Calculated properties

When (NH4)2Mn3(P2O7)2·2H2O (space group P21/c, No. 14) is calculated with r2SCAN+U+rVV10, the net moment is 0.14 μB/atom.
When InNb4Te4Se4 (space group R3m) is calculated with r2SCAN+rVV10, the net moment is 0.08 μB/atom.
We ran r2SCAN+rVV10 on Li2BaTcCl8 (space group P-1) and found that its net moment is 0.00 μB/atom.
When Fe7Pt6 (space group R-3m) is calculated with r²SCAN, the net moment is 1.71 μB/atom.
When BaSrTcO4 (space group I4mm, No. 107) is calculated with r²SCAN, the net moment is 0.00 μB/atom.
When Ca2ScUO6 (space group P21/c) is calculated with r2SCAN+U, the net moment is 0.10 μB/atom.
We ran r2SCAN+rVV10 on Ba4MnSb4 (space group P42/nmc, No. 137) and found that its net moment is 0.34 μB/atom.
We ran r²SCAN on Ba4PuO5 (space group I4, No. 79) and found that its net moment is 0.00 μB/atom.
When HfFeAs (space group P4/nmm, No. 129) is calculated with r²SCAN, the net moment is 0.00 μB/atom.
We ran r²SCAN on Pu2TcAu (space group P4/mmm, No. 123) and found that its net moment is 2.50 μB/atom.
We ran r2SCAN+rVV10 on Na3PaU2Te6 (space group C2/m) and found that its net moment is 0.00 μB/atom.
When V2AsN (space group P63/mmc, No. 194) is calculated with r²SCAN, the net moment is 0.00 μB/atom.
We ran r²SCAN on La8Co2Ru (space group C2/m) and found that its net moment is 0.00 μB/atom.
When AgBiCuF6 (space group C2/c, No. 15) is calculated with r2SCAN+U, the net moment is 0.00 μB/atom.
When CsCuScS3 (space group Cmcm, No. 63) is calculated with r²SCAN, the net moment is 0.00 μB/atom.
When LaZrIn2 (space group Pmmm, No. 47) is calculated with r²SCAN, the net moment is 0.07 μB/atom.